Simulation summary

formula & space group & system & lab value & theory & result \\
\hline
VMo$_{4}$Ir$_{5}$ & No. 123 & (101) facet, 10.8 Å film & - & HSE06 hybrid DFT & near-Fermi-level density of states (DOS, window half-width ≈ 0.2 eV) 0.612 states/eV per atom \\
SiO$_{2}$ & No. 36 & S at the O position (S$_{O}$) (site 5 of 5), 3.12% S & undoped SiO2 (amorphous, fused silica): band gap = 9.0 eV (298 K) & DFT (PBEsol) & calculated widest gap in the density of states around E$_{F}$ 4.684 eV; calculated HOMO-LUMO gap 4.684 eV \\
Ta$_{2}$Ru$_{5}$As & No. 55 & (100) facet, 8.1 Å film & - & DFT (PBEsol) & near-Fermi-level density of states (DOS, window half-width ≈ 0.2 eV) 0.854 states/eV per atom \\
Ag$_{2}$Cu$_{7}$ & No. 162 & (11-20) facet, 4.6 Å film & - & HSE06 hybrid DFT & calculated band gap E$_{g}$ 0.00 eV \\